First-principles data

Task: estimate the optB86b-vdW result for 3L-MoS2 in the AbA-BcB-CbC configuration (stacking listed bottom to top, anions in uppercase) (remark: not checked against measurements).
Answer: change in average atomic-site electrostatic potential from layer 1 to layer 2 (numbered from the bottom up) -50.3 mV and change in average atomic-site electrostatic potential from layer 2 to layer 3 (numbered from the bottom up) -9.0 mV

Task: estimate the DFT (LDA) result for 5L WSe2 (AbA BcB AbA BaB AcA) (stacking listed bottom to top, anions in uppercase) (remark: not checked against measurements).
Answer: change in average atomic-site electrostatic potential from layer 1 to layer 2 (numbered from the bottom up) -49.5 mV, change in average atomic-site electrostatic potential from layer 2 to layer 3 (numbered from the bottom up) 61.5 mV, change in average atomic-site electrostatic potential from layer 3 to layer 4 (numbered from the bottom up) 0.1 mV and change in average atomic-site electrostatic potential from layer 4 to layer 5 (numbered from the bottom up) -76.9 mV

Q: What does rev-vdW-DF2 with spin-orbit coupling give for a 5-layer stack of BN in Ab Ca Bc Cb Ba stacking (stacking listed bottom to top, anions in uppercase) (remark: not checked against measurements)?
A: The change in average atomic-site electrostatic potential from layer 1 to layer 2 (numbered from the bottom up) is -108.2 mV, the change in average atomic-site electrostatic potential from layer 2 to layer 3 (numbered from the bottom up) is -137.0 mV, the change in average atomic-site electrostatic potential from layer 3 to layer 4 (numbered from the bottom up) is -1.4 mV and the change in average atomic-site electrostatic potential from layer 4 to layer 5 (numbered from the bottom up) is 105.0 mV.

Q: What does rev-vdW-DF2 give for multilayer WS2 with 6 layers in AbA–BcB–AbA–BcB–AbA–BcB registry (stacking listed bottom to top, anions in uppercase) (remark: not checked against measurements)?
A: The change in average atomic-site electrostatic potential from layer 1 to layer 2 (numbered from the bottom up) is -51.4 mV, the change in average atomic-site electrostatic potential from layer 2 to layer 3 (numbered from the bottom up) is 59.9 mV, the change in average atomic-site electrostatic potential from layer 3 to layer 4 (numbered from the bottom up) is -59.8 mV, the change in average atomic-site electrostatic potential from layer 4 to layer 5 (numbered from the bottom up) is 59.7 mV and the change in average atomic-site electrostatic potential from layer 5 to layer 6 (numbered from the bottom up) is -68.4 mV.

Task: estimate the rev-vdW-DF2 result for a 4-layer stack of InSe in AbbA BccB AbbA BccB stacking (stacking listed bottom to top, anions in uppercase) (remark: not checked against measurements).
Answer: change in average atomic-site electrostatic potential from layer 1 to layer 2 (numbered from the bottom up) 10.3 mV, change in average atomic-site electrostatic potential from layer 2 to layer 3 (numbered from the bottom up) 12.5 mV and change in average atomic-site electrostatic potential from layer 3 to layer 4 (numbered from the bottom up) -30.6 mV

Task: estimate the optB86b-vdW result for a 4-layer stack of H-MoTe2 in AbA BaB AcA CaC stacking (sites lettered from the bottom, anions in capitals) (remark: not checked against measurements).
Answer: change in average atomic-site electrostatic potential from layer 1 to layer 2 (numbered from the bottom up) 7.2 mV, change in average atomic-site electrostatic potential from layer 2 to layer 3 (numbered from the bottom up) -53.0 mV and change in average atomic-site electrostatic potential from layer 3 to layer 4 (numbered from the bottom up) -10.6 mV

Task: estimate the rev-vdW-DF2 result for a 5-layer stack of MoSe2 in AbA BcB CaC AbA BcB stacking (sites lettered from the bottom, anions in capitals) (remark: not checked against measurements).
Answer: change in average atomic-site electrostatic potential from layer 1 to layer 2 (numbered from the bottom up) -43.3 mV, change in average atomic-site electrostatic potential from layer 2 to layer 3 (numbered from the bottom up) -54.6 mV, change in average atomic-site electrostatic potential from layer 3 to layer 4 (numbered from the bottom up) -54.8 mV and change in average atomic-site electrostatic potential from layer 4 to layer 5 (numbered from the bottom up) -63.3 mV